DFT results

LDA run on WMoN2 (space group Pmm2), -0.5% biaxial strain in the (010) plane finished: near-Fermi-level density of states (DOS, window half-width ≈ 0.2 eV) = 0.494 states/eV per atom, ⟨v_F⟩ = 5.783 10⁵ m/s, energy difference ΔE with respect to the unstrained lattice = 1.334 meV atom⁻¹, mean in-plane stress σ_∥ (positive = tensile) = -3.581 GPa
PBEsol run on cesium chromium triiodide (space group #194) finished: formation enthalpy = -1.0 eV per atom
PBE+D3(BJ) run on PdSbI (space group #29), biaxial ε_∥ = -1.5%, (001) plane finished: unit cell dimension a = 6.539 Å, b lattice parameter = 6.734 Å, lattice parameter c = 6.767 Å, ρ = 7.915 g/cm3, average nearest-neighbor distance ⟨d_NN⟩ = 2.709 Å, minimum first-shell distance around I = 2.815 Å
PBE run on AlTa6SiC4 (space group #187) finished: formation enthalpy = -0.6 eV per atom